neutral Fe atom interacting with a neutral Au atom in vacuum, gold projectile, iron target at rest, energies in the laboratory system, classical scattering by the repulsive branch of the lowest state identified
functional: scalar-relativistic r2SCAN
remark: not checked against measurements
Sn at 453 eV: 681 eV Å²
Sn at 1358 eV: 1300 eV Å²
Sn at 4527 eV: 2490 eV Å²
Sn at 13581 eV: 4170 eV Å²

neutral Co atom interacting with a neutral Pt atom in vacuum, platinum projectile, cobalt target at rest, energies in the laboratory system, classical scattering by the repulsive branch of the lowest state identified
functional: scalar-relativistic r2SCAN
remark: not checked against measurements
Sn at 431 eV: 640 eV Å²
Sn at 1293 eV: 1260 eV Å²
Sn at 4310 eV: 2440 eV Å²
Sn at 12931 eV: 4130 eV Å²

neutral Li atom interacting with a neutral Ba atom in vacuum, barium projectile, lithium target at rest, energies in the laboratory system, classical scattering by the repulsive branch of the lowest state identified
functional: scalar-relativistic r2SCAN
remark: not checked against measurements
Sn at 2079 eV: 480 eV Å²
Sn at 6236 eV: 728 eV Å²
Sn at 20788 eV: 1010 eV Å²
Sn at 62363 eV: 1200 eV Å²

neutral Zr atom interacting with a neutral Tc atom in vacuum, technetium projectile, zirconium target at rest, energies in the laboratory system, classical scattering by the repulsive branch of the lowest state identified
functional: scalar-relativistic r2SCAN
remark: not checked against measurements
Sn at 207 eV: 453 eV Å²
Sn at 622 eV: 923 eV Å²
Sn at 2073 eV: 1780 eV Å²
Sn at 6220 eV: 2810 eV Å²